DFT results

crystal	case	method	remark	result
CCHCHCHCC* → CCHCHCHC* + C* on Pt(111)	-	rev-vdW-DF2	not checked against measurements	reaction energy (each species adsorbed separately) -0.42 eV
Ga1 N1	Li_Ga-F_i, charge -2, spin 1/2, about Cs symmetry, nucleus: F with 1 Li at 1.76 Å, part of the defect, 2.18 Å from the atom with the most spin	HSE06	in a test radical the isotropic part was over 25% off the all-electron value	isotropic ¹⁹F hyperfine coupling a 290 MHz; axial ¹⁹F hyperfine coupling b (A∥ = a + 2b) 166 MHz
elementary step SiICH2CHCH2* → CH2CHCH2* + SiI* over (Ni,Si)-terminated NiSi(010) indexed with b < a < c	-	rev-vdW-DF2	not checked against measurements	reaction energy (each species adsorbed separately) 0.03 eV
α-Al2O3	C_O, charge +4, atom: O with 1 C at 1.32 Å and 2 Al at 1.96 to 1.99 Å, 1.3 Å from the defect	HSE06 ΔSCF on r²SCAN geometries	such values missed their lab check; metastable, as the same atoms form a lower defect	core-level O 1s binding-energy shift (relative to the perfect crystal) 4.68 eV
H2* → 2 H* on aluminum-terminated Al3Ta(110) precovered with 15.8 tantalum atoms per square nanometre	1.4 nm² of surface per periodic cell	optB88-vdW//rev-vdW-DF2	the same calculation in rev-vdW-DF2 missed its lab check on clean surfaces' barriers; it binds differently on the clean surface	energy of the transition state less that on the clean surface, both relative to the gas -1.29 eV
zircon-type HfSiO4	N_O-Ti_Hf, charge -1, atom: N with 1 Si at 1.68 Å, 1 Ti at 1.83 Å and 1 Hf at 2.25 Å, part of the defect	r2SCAN	-	Bader charge of N (ground state) -1.69 e
(101)-oriented alpha-cristobalite SiO2 with 4.9 Q3 Si-OH surface sites per nm²	band of the symmetric Si-C stretch of CH3 bonded to Si (mixed with the symmetric Si-O stretch of O bonded to two Si; one mode per cell) at the reacting site before the step O-SiMe3* + MgCp2 → O-Mg(C5H5)* + Si(C5H5)Me3 (earlier: SiMe3(NMe2) binds at O-H and loses NMe2 as HNMe2), cell covering 1.6 square nanometres	rev-vdW-DF2	-	mean length of the stretching bonds 1.871 Å
(Mg, Ta) co-doped monoclinic ZrO2 (P21/c) with 6.25% Mg and 12.5% Ta on the cation sites	fully relaxed, single Zr26Ta4Mg2O64 SQS	r²SCAN+rVV10	-	mean static permittivity (at fixed strain) 20.3; lowest principal static permittivity (at fixed strain) 16.6; middle principal static permittivity (at fixed strain) 21.2; highest principal static permittivity (at fixed strain) 23.1